Task: estimate the r2SCAN+U+rVV10 shifted to the HSE06 gap result for manganese dioxide (MnO2) (R-3m).
Answer: RI (long-wavelength limit) 2.37, high-frequency dielectric constant 5.61, n(589 nm) 2.51, static electronic birefringence 0.498, birefringence (λ = 589 nm) 0.575 and ν_d 13
As measured, MnO2 (phase not stated) has a refractive index of 2.4.

Q: What does r2SCAN+rVV10 shifted to the HSE06 gap give for C15H13AgN8O3 (P-1)?
A: The RI (long-wavelength limit) is 1.76, the high-frequency dielectric constant is 3.11, the n(589 nm) is 1.81, the static electronic birefringence is 0.178, the birefringence (λ = 589 nm) is 0.197 and the ν_d is 25.

Q: What does r2SCAN shifted to the HSE06 gap give for GaRbO2 (Pbca)?
A: The RI (long-wavelength limit) is 1.71, the high-frequency dielectric constant is 2.92, the n(589 nm) is 1.73, the static electronic birefringence is 0.007, the birefringence (λ = 589 nm) is 0.007 and the ν_d is 43.

Q: What does r2SCAN shifted to the HSE06 gap give for BiSmBa2O6 (R-3)?
A: The RI (long-wavelength limit) is 2.03, the high-frequency dielectric constant is 4.13, the n(589 nm) is 2.09, the static electronic birefringence is 0.023, the birefringence (λ = 589 nm) is 0.024 and the ν_d is 25.

Q: What does r2SCAN shifted to the HSE06 gap give for RhMgCa2O6 (C2/m)?
A: The RI (long-wavelength limit) is 2.98, the high-frequency dielectric constant is 8.89, the n(589 nm) is 3.04, the static electronic birefringence is 0.177, the birefringence (λ = 589 nm) is 0.246 and the E_onset (direct absorption, α = 1/μm) is 1.43 eV.

Q: What does r2SCAN+rVV10 shifted to the HSE06 gap give for NbNaCsBr6 (P-31c)?
A: The RI (long-wavelength limit) is 1.82, the high-frequency dielectric constant is 3.32, the n(589 nm) is 1.82, the static electronic birefringence is 0.056, the birefringence (λ = 589 nm) is 0.086 and the E_onset (direct absorption, α = 1/μm) is 1.60 eV.

Task: estimate the r2SCAN+U+rVV10 shifted to the HSE06 gap result for Cs3Mn2Br7 (I4/mmm).
Answer: RI (long-wavelength limit) 1.82, high-frequency dielectric constant 3.32, n(589 nm) 1.86, static electronic birefringence 0.001, birefringence (λ = 589 nm) 0.003 and ν_d 29

Task: estimate the r2SCAN+rVV10 shifted to the HSE06 gap result for PuTlNa2Cl8 (P2/m).
Answer: RI (long-wavelength limit) 1.79, high-frequency dielectric constant 3.19, n(589 nm) 1.87, static electronic birefringence 0.106, birefringence (λ = 589 nm) 0.186 and E_onset (direct absorption, α = 1/μm) 2.25 eV